Ga2Al4P5As [P3m1] by DD-RSH-CAM => computed direct band gap 2.745 eV
ZrPt2S6 [C2/m] by DFT (LDA) => computed direct band gap 0.939 eV
Cs2PtS2 [Immm] by DFT-PBEsol => computed direct band gap 1.592 eV
HfZrTi2S8 [P3m1] by HSE06+D3(BJ) => computed direct band gap 1.234 eV
Pb3CdSeTe3 [Amm2] by DFT-HSE06 => computed direct band gap 1.079 eV
Hf3SnO8 [I-42m], (001) biaxial strain, ε = +3.6% by DFT-r2SCAN => computed direct band gap 3.843 eV
Au2CdSnS3Se [Cm] by r2SCAN+D3(BJ) => computed direct band gap 0.821 eV
Rb2LiRhBr6 [P-3m1], +1% [11-20] uniaxial strain by DFT-HSE06 => computed direct band gap 2.835 eV